formula  space group  case  functional  remark  result  measured
gadolinium chromium chloride (GdCrCl6)  C2, No. 5  -  r2SCAN+U+rVV10  -  electron effective mass 4.40 m_0  -
CaSc5S6  C2/m  -  r2SCAN  -  real relative permittivity (n² − k²) at 633 nm -4.1; ε_2 at 633 nm 1.8  -
Y-Rh-Ir-Cu compound Y4Rh2IrCu  P4/mmm, No. 123  -  r2SCAN  -  product of resistivity and electron mean free path along the least favourable axis 19.1 ×10⁻¹⁶ Ω m²  -
AgSiBO4  I-4, No. 82  -  r2SCAN  -  single-crystal elastic constant C11 233 GPa; single-crystal elastic constant C12 68.8 GPa; single-crystal elastic constant C13 105 GPa; single-crystal elastic constant C33 198 GPa; single-crystal elastic constant C44 49.8 GPa; single-crystal elastic constant C66 63.1 GPa  -
magnesium rhodium phosphide (MgRhP)  Pnma, No. 62  -  r2SCAN  -  density of states at the Fermi level 0.38 per eV per atom  -
wurtzite-stannite copper cadmium tin sulfide  -  -  r2SCAN  -  r2SCAN E_g w/o SOC 0.33 eV  Cu2CdSnS4 (tetragonal, I-42m): band gap = 1.38 eV
palladium tin phosphide (Pd5SnP)  P4/mmm, No. 123  -  r2SCAN  -  number of electrons in occupied 4d states per Pd atom 9.3; palladium 4d band centre (filled states only, Fermi level at zero) -3.55 eV; number of electrons in occupied 5s states per Sn atom 1.4; tin 5s band centre (filled states only, Fermi level at zero) -8.22 eV; number of electrons in occupied 5p states per Sn atom 2.6; tin 5p band centre (filled states only, Fermi level at zero) -4.39 eV  -
Co-In compound Co5In  Cmmm, No. 65  -  r2SCAN  -  product of resistivity and electron mean free path along the least favourable axis 12.3 ×10⁻¹⁶ Ω m²; transport spin polarization P_t 77 %  -
actinium scandium gold germanide (AcScAu2Ge2)  P-3m1, No. 164  -  r2SCAN  -  average volume per atom 22.1 Å3/atom  -
AgSnTe2  R-3m  -  r2SCAN+rVV10  -  average Bader charge of Ag 0.20 e; average Bader charge of Sn 0.74 e; average Bader charge of Te -0.47 e  -
RhBa8As3Br4  R-3m, No. 166  -  r2SCAN+rVV10 shifted to the HSE06 gap  -  n_o(589 nm) 3.59; refractive index at 589 nm for light polarized along c 3.21  -
lanthanum nickel carbide (La2NiC4)  Ibam, No. 72  -  r2SCAN  -  number of electrons in occupied 2p states per C atom 3.1; carbon 2p band centre (filled states only, Fermi level at zero) -4.72 eV  -
Cu2NiSnSe4  P1  119Sn Mössbauer spectrum  r2SCAN  -  average Mössbauer isomer shift (IS) referenced to CaSnO3 or SnO2 1.98 mm/s  -
Sc2InPuO8  Cmmm  -  r2SCAN+U  -  formation energy per atom -2.83 eV per atom  -
MnTeF2  R-3m  -  r2SCAN+U+rVV10  -  number of electrons in occupied 3d states per Mn atom 5.1; manganese 3d band centre (filled states only, Fermi level at zero) -3.31 eV; number of electrons in occupied 5s states per Te atom 2.0; tellurium 5s band centre (filled states only, Fermi level at zero) -10.80 eV; number of electrons in occupied 5p states per Te atom 3.9; tellurium 5p band centre (filled states only, Fermi level at zero) -2.19 eV  -
copper mercury aluminum selenide (CuHg2AlSe4)  I-4, No. 82  -  r2SCAN  -  r2SCAN E_g w/o SOC 0.18 eV  -
cesium beryllium protactinium sulfide (CsBePaS4)  P2_1/m, No. 11  -  r2SCAN+rVV10  -  number of electrons in occupied 5p states per Cs atom 6.0; occupied Cs 5p band center relative to the valence band maximum -7.83 eV; number of electrons in occupied 6d states per Pa atom 2.6; number of electrons in occupied 5f states per Pa atom 1.6; occupied Pa 5f band center relative to the valence band maximum -1.64 eV; number of electrons in occupied 3p states per S atom 4.5  -
L12 FePd3  Pm-3m  -  r2SCAN  -  real relative permittivity (n² − k²) at 633 nm -12; ε_2 at 633 nm 32  -
Ag3BrCl3  P21/m  -  r2SCAN+rVV10  -  density of states at the Fermi level 0.57 per eV per atom  -
MgAuP  P3m1  -  r2SCAN  metallic, and in good metals electrons carry most of the heat  K/μ 3.91; longitudinal acoustic velocity 3.80 km/s; transverse speed of sound 1.66 km/s; v_m 1.87 km/s; Debye temperature 205 K; lower limit of lattice thermal conductivity 0.54 W m-1 K-1  -
Zr4CoGe3  Pm  -  r2SCAN  -  largest on-site spin moment (sphere-integrated) 1.41 Bohr magnetons  -
Sc-Ta compound Sc5Ta  Amm2, No. 38  -  r2SCAN  -  saturation magnetization 0.12 T; spin polarisation at the Fermi level -4 %  -
Pt-Zn-Sn compound Pt15Zn4Sn  P4/mmm, No. 123  -  r2SCAN  -  Drude plasma frequency 4.18 eV; r.m.s. Fermi speed 3.58 ×10⁵ m/s; ρλ 11.3 ×10⁻¹⁶ Ω m²; lowest free-carrier plasma energy 2.84 eV; largest principal value of ω_p 4.71 eV; ρ_0λ along the best axis 9.02 ×10⁻¹⁶ Ω m²  -
manganese chromium oxide (MnCr2O8)  P-3, No. 147  -  r2SCAN+U+rVV10  -  electron effective mass in the ab plane 4.8 m_0; electron effective mass m_e* along the c direction 19 m_0  -
ordered Ta0.5Nb1.5Se3  P6_322, No. 182  -  r2SCAN  -  energy above the convex hull 42 meV per atom; cohesive energy 5.20 eV per atom; ρ 7.42 g/cm^3; ΔH_f (incl. SOC) -0.957 eV per atom  -
Cs3K2CeF9  P-3m1  -  r2SCAN shifted to the HSE06 gap  -  direct optical absorption onset E_onset at 1 μm⁻¹ 4.29 eV; calculated offset of the absorption onset above the band gap 0.68 eV; direct optical absorption onset E_onset at 10 μm⁻¹ 6.11 eV; coefficient of direct absorption for 589 nm light 0.00 per μm; theoretical maximum power conversion efficiency of a 0.5 μm thick solar cell from direct absorption 0.2 %  -
C32H28Co3N6O10  P-1  -  r2SCAN+rVV10  -  average volume per atom 9.7 Å3/atom  -
AgMgSe2O6  C2/m, No. 12  -  r2SCAN  -  VB1–VB2 splitting in the spin channel of the VBM 0.29 eV  -
Ba-Ca-Ga-Al compound BaCa2Ga2Al2  R-3m, No. 166  -  r2SCAN  -  Drude plasma frequency 2.91 eV; r.m.s. Fermi speed 4.32 ×10⁵ m/s; ρλ 25.7 ×10⁻¹⁶ Ω m²; lowest free-carrier plasma energy 2.26 eV; largest principal value of ω_p 3.18 eV; ρ_0λ along the best axis 21.9 ×10⁻¹⁶ Ω m²  -
gadolinium molybdenum carbide (Gd2Mo2C3)  C2/m, No. 12  -  r2SCAN  -  single-crystal elastic constant C11 277 GPa; single-crystal elastic constant C12 105 GPa; single-crystal elastic constant C13 115 GPa; single-crystal elastic constant C22 264 GPa; single-crystal elastic constant C23 65.6 GPa; single-crystal elastic constant C33 341 GPa  -
Na4VO5H  Pnma, No. 62  -  r2SCAN  -  n-type DOS effective mass 8.9 m_0; CB effective density of states at room temperature 6.7e+20 per cm³; energy distance from the lowest conduction band to the next 0.00 eV; m_h 16 m_0; valence band DOS mass 21 m_0; N_v at room temperature 2.4e+21 per cm³  -
Sc-Zr-Co-Al compound ScZrCo2Al  Imm2, No. 44  -  r2SCAN  -  principal component of the electric field gradient at the aluminum site 3.60 ×10²¹ V/m²; η_Q(Al) 0.65; modulus of the aluminum nuclear quadrupole coupling e²Qq/h 12.8 MHz; highest zero-field quadrupole resonance frequency of the Al nuclei 3.58 MHz  -